Relaxed structures from a DFT study of SiH3Cl adsorbed on Ni/Si-terminated NiSi(111) precovered with 1.3 iPr-amd per nm²

They can include metastable forms and reference structures, such as a clean host or a free molecule. Learned potentials proposed many of the starting structures, and made any amorphous part.

A slab (C16ClH37N4Ni56Si65), relaxed in rev-vdW-DF2 with the first 68 atoms held:
179
Lattice="12.7812 0 0 -2.3901 12.0786 0 0 0 30" pbc="T T F"
Si 12.391 1.375 6
Si 5.402 4.395 6
Si 11.195 7.415 6
Si 4.207 10.434 6
Ni 7.761 0.351 6.214
Ni 0.773 3.371 6.214
Ni 6.566 6.391 6.214
Ni -0.422 9.41 6.214
Si 2.795 2.331 6.349
Si 8.588 5.351 6.349
Si 1.6 8.37 6.349
Si 7.393 11.39 6.349
Si 8.068 2.721 6.425
Si 1.08 5.741 6.425
Si 6.873 8.76 6.425
Si -0.115 11.78 6.425
Ni 10.09 1.681 6.56
Ni 3.102 4.701 6.56
Ni 8.895 7.721 6.56
Ni 1.907 10.74 6.56
Si 5.46 0.657 6.774
Si 11.253 3.677 6.774
Si 4.265 6.697 6.774
Si 10.058 9.716 6.774
Ni 4.741 2.824 7.511
Ni 10.534 5.844 7.511
Ni 3.546 8.863 7.511
Ni 9.339 11.883 7.511
Ni 1.213 1.257 7.78
Ni 7.007 4.277 7.78
Ni 0.018 7.296 7.78
Ni 5.811 10.316 7.78
Si 7.483 0.404 8.517
Si 0.494 3.424 8.517
Si 6.288 6.443 8.517
Si -0.701 9.463 8.517
Ni 8.646 2.4 8.731
Ni 1.658 5.42 8.731
Ni 7.451 8.439 8.731
Ni 0.463 11.459 8.731
Si 10.668 1.36 8.866
Si 3.16 1.75 8.942
Si 3.68 4.379 8.866
Si 8.953 4.77 8.942
Si 9.473 7.399 8.866
Si 1.965 7.789 8.942
Si 2.485 10.419 8.866
Si 7.758 10.809 8.942
Ni 5.182 0.71 9.077
Ni 10.975 3.73 9.077
Ni 3.987 6.749 9.077
Ni 9.78 9.769 9.077
Si 6.345 2.706 9.291
Si -0.643 5.725 9.291
Si 5.15 8.745 9.291
Si -1.838 11.765 9.291
Ni -0.167 1.853 10.028
Ni 5.627 4.873 10.028
Ni -1.362 7.892 10.028
Ni 4.432 10.912 10.028
Ni 9.087 0.286 10.296
Ni 2.099 3.305 10.296
Ni 7.892 6.325 10.296
Ni 0.903 9.345 10.296
Si 8.368 2.453 11.033
Si 1.38 5.472 11.033
Si 7.173 8.492 11.033
Si 0.185 11.512 11.033
Ni 3.735 1.419 11.212
Ni 9.518 4.439 11.214
Ni 8.322 10.497 11.237
Ni 2.506 7.482 11.262
Si 5.776 0.391 11.4
Si 11.545 3.386 11.404
Si 4.527 6.393 11.418
Si 10.355 9.44 11.412
Si 2.832 9.859 11.44
Si 11.024 0.788 11.47
Si 4.018 3.794 11.507
Ni -0.963 5.752 11.529
Si 9.81 6.825 11.473
Ni 4.828 8.763 11.53
Ni 6.053 2.753 11.574
Ni -2.125 11.806 11.591
Si 1.443 1.731 11.795
Si 7.232 4.746 11.794
Si 0.21 7.763 11.88
Si 6.019 10.772 11.856
Ni 0.712 3.921 12.531
Ni 6.493 6.922 12.519
Ni 7.706 0.917 12.603
Ni -0.497 9.977 12.622
Ni 9.95 2.378 12.842
Ni 8.729 8.388 12.85
Ni 1.776 11.429 12.83
Ni 2.938 5.378 12.876
Si 3.425 1.421 13.581
Si 9.211 4.44 13.594
Si 2.242 7.468 13.646
Si 8.086 10.505 13.597
Ni 11.517 0.516 13.71
Ni 4.514 3.517 13.736
Ni 10.312 6.531 13.691
Ni 3.336 9.546 13.662
Si -0.503 5.435 13.824
Si 5.241 8.394 13.82
Si 6.444 2.39 13.938
Ni 1.066 1.654 13.993
Si 11.912 2.886 13.995
Ni 6.852 4.669 13.989
Si 4.906 5.881 14.036
Si 10.67 8.903 13.985
Si -1.733 11.459 13.973
Si 3.744 11.899 13.951
Ni 5.766 10.74 14.144
Ni -0.069 7.777 14.183
Si 9.306 0.673 14.264
Si 2.293 3.571 14.292
Si 8.083 6.587 14.277
Si 1.141 9.743 14.281
H 9.27 2.881 15.726
H 1.203 12.015 15.676
H 6.381 8.694 15.856
N 9.037 0.888 16.05
H -1.076 6.187 16.139
N 0.91 10.038 16.057
N 6.199 10.709 16.123
N -0.037 7.936 16.194
H 1.266 5.592 16.519
C 9.179 2.251 16.628
C 1.159 11.407 16.596
C 6.342 9.366 16.737
H 3.33 11.178 16.67
H 7.02 2.512 16.772
C 0.444 8.995 16.809
C 6.498 11.817 16.772
H 11.33 2.018 16.927
C -0.533 6.741 16.922
H 4.209 9.003 16.879
H 8.507 9.532 16.876
H -0.971 11.728 16.947
C 7.924 2.755 17.349
C 2.519 11.607 17.277
H 5.097 0.61 17.373
H 2.463 1.005 17.404
C 10.466 2.481 17.428
H 7.976 3.852 17.428
C 0.604 5.819 17.37
C -0.004 11.985 17.408
H 10.658 3.564 17.488
H 7.829 8.006 17.486
C 5.103 8.92 17.516
C 7.673 9.096 17.45
H 0.191 4.866 17.738
H 10.49 7.791 17.666
H 5.217 7.862 17.803
C 11.181 7 17.995
H 10.591 6.078 18.122
H 1.222 6.252 18.173
C 0.536 9.089 18.313
H 2.576 11.171 18.287
C 6.717 11.856 18.262
H 7.812 2.354 18.367
H 4.932 9.508 18.431
H 10.407 2.101 18.457
H 7.718 9.473 18.481
H -0.008 11.654 18.456
H 7.794 11.843 18.49
H 1.313 9.793 18.615
H 8.69 0.693 18.69
H 0.778 8.113 18.742
H -0.418 9.422 18.745
H 6.244 11.004 18.755
H -1.198 7.268 18.981
Cl 0.318 2.119 19.946
H 2.05 4.371 20.532
H 3.156 2.19 20.553
Si 1.935 2.946 20.937
H 1.697 2.837 22.4
